DFT results

CeIr2 (space group #227); rev-vdW-DF2; magnetic moment: 0.00 Bohr magnetons per atom